Q: What does HSE06 give for a Ga vacancy with added H near the interface of amorphous SiO2 on amorphous InGaZnO4 (model 2) (2.4 angstroms inside the InGaZnO₄ (amorphous) from interface 1) (remark: one site in one model; includes a wider rearrangement of the stack; not checked against measurements)?
A: The reaction energy of passivation with H₂ as the atomic reservoir, EF at midgap of amorphous InGaZnO₄ (negative if exothermic) is -1.98 eV.

Task: estimate the HSE06 result for Sn substituting for Zn, with H added, near the a-Al₂O₃/a-InGaZn₄O₇ interface (2.3 angstroms inside the InGaZn₄O₇ (amorphous) from interface 1) (remark: one site in one model; not checked against measurements).
Answer: reaction energy of passivation with H₂ as the atomic reservoir, EF at midgap of amorphous InGaZn₄O₇ (negative if exothermic) -1.19 eV

Task: estimate the r²SCAN result for a Si dangling bond (backed by three O) with added H near the interface of nitrided SiO2 on Si(110) (6.1 Å into the amorphous SiO2 from interface 1) (remark: one site in one model; a lower structure may be missing; the same calculation in HSE06 missed its lab check).
Answer: ΔE_pass (molecular H₂ reference, EF at Si midgap, negative if exothermic) -1.88 eV

Q: What does HSE06 give for Si substituting for Ga, with H added, near the a-Al₂O₃/a-InGaZnO₄ interface (2.1 angstroms inside the InGaZnO₄ (amorphous) from interface 1) (remark: one site in one model; not checked against measurements)?
A: The reaction energy of passivation with H₂ as the atomic reservoir, EF at midgap of amorphous InGaZnO₄ (negative if exothermic) is -2.45 eV.

Q: What does r²SCAN give for oxygen-vacancy–hydrogen complex near the interface of an amorphous Al₂O₃ film on amorphous In₃GaZn₂O₈ (0.4 angstroms inside the In₃GaZn₂O₈ (amorphous) from interface 1) (remark: one site in one model; a lower structure may be missing; the passivant doesn't stay bonded at the defect; its depth differs with its charge; not checked against measurements)?
A: The reaction energy of passivation with H₂ as the atomic reservoir, EF at midgap of amorphous In₃GaZn₂O₈ (negative if exothermic) is -1.14 eV.

Task: estimate the r²SCAN result for V_O with 2 added H near the a-Al₂O₃/a-InGa₃Zn₂O₈ interface (1.1 angstroms inside the InGa₃Zn₂O₈ (amorphous) from interface 1) (remark: one site in one model; a lower structure may be missing; the passivant doesn't stay bonded at the defect; includes a wider rearrangement of the stack; not checked against measurements).
Answer: reaction energy of passivation with H₂ as the atomic reservoir, EF at midgap of amorphous InGa₃Zn₂O₈ (negative if exothermic) -1.75 eV

Task: estimate the HSE06 result for substitutional Al at the In site with added H near the interface between amorphous Al₂O₃ and bixbyite In₂O₃(001) (3.7 Å away from interface 1, within the bixbyite In₂O₃) (remark: one site in one model; not checked against measurements).
Answer: energy of the passivation reaction (products minus reactants), with the atomic chemical potential set by H₂ molecules and EF at the centre of the gap of bixbyite In₂O₃ -1.64 eV

Q: What does r²SCAN give for V_O with 2 added H near the a-HfO₂/a-InGaZnO₄ interface (5.7 angstroms inside the HfO₂ (amorphous) from interface 1) (remark: one site in one model; a lower structure may be missing; the passivant doesn't stay bonded at the defect; includes a wider rearrangement of the stack; not checked against measurements)?
A: The reaction energy of passivation with H₂ as the atomic reservoir, EF at midgap of amorphous InGaZnO₄ (negative if exothermic) is -3.38 eV.

Task: estimate the HSE06 result for V_O with 2 added H near the a-HfO₂/a-InGa₃Zn₂O₈ interface (1.0 angstroms inside the HfO₂ (amorphous) from interface 1) (remark: one site in one model; includes a wider rearrangement of the stack; a lower structure may be missing; the passivant doesn't stay bonded at the defect; not checked against measurements).
Answer: reaction energy of passivation with H₂ as the atomic reservoir, EF at midgap of amorphous InGa₃Zn₂O₈ (negative if exothermic) -3.13 eV

Q: What does HSE06 give for a Ga dangling bond (backed by three N) with added H near the interface of SiO2 on GaN(1-100) (depth in GaN = 0.6 Å, relative to interface 1) (remark: one site in one model; a lower structure may be missing; the passivant doesn't stay bonded at the defect; the defect moves or rebonds away from this site; not checked against measurements)?
A: The ΔE_rxn for passivation at EF = (EC + EV)/2 of GaN (molecular H₂ reservoir, negative = exothermic) is -0.23 eV.

Q: What does HSE06 give for oxygen-vacancy–hydrogen complex near the interface of an amorphous HfO₂ film on amorphous InGaZn₄O₇ (0.6 angstroms inside the InGaZn₄O₇ (amorphous) from interface 1) (remark: one site in one model; a nearby site is lower; a lower state of another sort isn't counted; includes a wider rearrangement of the stack; a lower structure may be missing; the passivant doesn't stay bonded at the defect; its depth differs with its charge; not checked against measurements)?
A: The reaction energy of passivation with H₂ as the atomic reservoir, EF at midgap of amorphous InGaZn₄O₇ (negative if exothermic) is -2.88 eV.

Q: What does r²SCAN give for a •C≡Si3 center with H added close to the SiO₂/4H-SiC{0001} interface (in the 4H-SiC, 0.9 Å away from interface 2 with SiO₂, C face (0001̄)) (remark: one site in one model; a lower structure may be missing; the same calculation in HSE06 missed its lab check)?
A: The passivation energy E_pass vs. H₂ molecules at EF = Ev + Eg/2 of 4H-SiC (exothermic if negative) is -1.95 eV.

Task: estimate the HSE06 result for B on Si's site with added H near the interface of HfO2/SiO2 on Si0.75Ge0.25(001) strained to Si (3.1 Å from interface 1 into the Si₀.₇₅Ge₀.₂₅, whose upper (001) face abuts SiO₂) (remark: one site in one model; not checked against measurements).
Answer: ΔE_rxn for passivation at EF = (EC + EV)/2 of Si₀.₇₅Ge₀.₂₅ (molecular H₂ reservoir, negative = exothermic) 0.55 eV

Q: What does HISS give for a Ga dangling bond (backed by two As and one O) with added H near the interface of Al2O3 on cation-terminated In0.5Ga0.5As(001) (0.3 Å into the In0.5Ga0.5As from interface 2, the lower cation-terminated (001) face of In0.5Ga0.5As against Al2O3) (remark: one site in one model; a lower structure may be missing; not checked against measurements)?
A: The ΔE_rxn for passivation at EF = (EC + EV)/2 of In₀.₅Ga₀.₅As (molecular H₂ reservoir, negative = exothermic) is 0.09 eV.